Crystal & System & Theory & Remark & O 1s ΔBE due to the defect (initial state, single atom, r = 3.2 Å from the defect centre) [eV] & Defect-induced initial-state O 1s binding-energy shift for one atom 3.4 Å from the defect center (lower-valued of 2 site types at that distance) [eV] & Initial-state O 1s core-level shift (CLS) in binding energy due to the defect for a single atom at 3.4 Å from its centre (higher in value of 2 inequivalent sites there) [eV] & Ga 2p ΔBE due to the defect (initial state, single atom, r = 3.4 Å from the defect centre) [eV] & Ga 2p ΔBE due to the defect (initial state, single atom, r = 3.9 Å from the defect centre) [eV] & O 1s ΔBE due to the defect (initial state, single atom, r = 3.9 Å from the defect centre) [eV] \\
\hline
Al$_2$O$_3$ on (0001) GaN & O vacancy with added 2 H (charge 0; 0.7 Å into the amorphous Al2O3 from the interface at the Ga face (0001) of GaN; nearest its centre are H at 0.9 Å, H at 1.4 Å and Ga at 1.6 Å) in a stack & PBEsol on HSE06 geometries & atoms' shifts narrowly missed their lab check; one small model of the interface; the glass has partly ordered & 0.07 & -0.17 & 0.04 & -0.07 & -0.03 & 0.41 \\